First-principles data

Crystal & Symmetry & Case & Method & Remark & Total spin moment m$_s$ of the cell [μB] & Maximum site-projected spin moment [μB] \\
\hline
Na$_2$LiRh$_3$O$_6$ & C2/m & V$_\text{Na}^{0}$, 36 atoms/cell & r²SCAN+D3(BJ) & - & 1 & 0.084 \\
ordered In$_{0.5}$Ga$_{1.5}$S$_3$ & R3 & Ge$_\text{In}$, 1/4 substitution & r2SCAN & doubtful & 0.250 & 0.044 \\
Al$_4$GeO$_8$ & C2/m & V$_\text{Al}^{0}$ (4-fold site), 26 atoms/cell & r²SCAN+D3(BJ) & - & 3 & 0.680 \\
BaPbTi$_2$O$_6$ & I4mm & N$_\text{O}$ (next to 1 Ti), 1/18 substitution & PBE & doubtful & 1.002 & 0.370 \\
β-InSe & P63/mmc & Ge substituting for In, 1 in 16 & PBE+D3 & doubtful: the moment doesn't fit the electron count, so bands are partly filled on this k-mesh & 0.767 & 0.153 \\
MgTiO$_3$ & - & N$_\text{O}$ in a sheet, 1/18 substitution & PBEsol & - & 1 & 0.553 \\
Ga4SbAs3 & P-43m & neutral Sb vacancy, 32-atom cell & PBEsol+D3(BJ) & doubtful & 0.000 & 0.000 \\
Sn2S3Se & Imm2 & Fe substituting for Sn (next to 4 S and 2 Se), 1 in 8 & PBE & - & 2 & 1.778 \\
In$_2$GaN$_3$ & P3m1 & V$_\text{In}^{0}$ (site 1 of 4), 36 atoms/cell & PBE & doubtful: the moment doesn't fit the electron count, so bands are partly filled on this k-mesh & 2.806 & 0.247 \\
GeCrTe$_3$ & - & Fe$_\text{Cr}$ in a sheet, 1/6 substitution & PBE & - & 16 & 2.836 \\
ordered ZnS$_{0.5}$Se$_{0.5}$ & P6$_3$mc & Ga$_\text{Zn}$ (next to 1 S and 3 Se), 1/16 substitution & PBE & doubtful: the moment doesn't fit the electron count, so bands are partly filled on this k-mesh & 0.665 & 0.138 \\
SiP & - & Si$_\text{P}^{0}$ (site 1 of 3) in a sheet, 36 atoms/cell & PBEsol+D3 & - & 1 & 0.576 \\
hexagonal perovskite RbNiCl$_3$ & - & V$_\text{Rb}^{0}$, 30 atoms/cell & rev-vdW-DF2+U & - & 11 & 1.662 \\
ordered Ge$_{1.5}$Si$_{1.5}$N$_4$ & Pm & V$_\text{N}^{0}$ (site 3 of 8), 28 atoms/cell & PBEsol & doubtful & 0.500 & 0.059 \\
InAlO$_3$ & R32 & N$_\text{O}$ (next to 2 Al and 2 In), 1/24 substitution & r2SCAN & - & 1 & 0.596 \\
LaYAl$_2$O$_6$ & R32 & Cd$_\text{Al}$, 1/8 substitution & PBEsol & - & 1 & 0.119 \\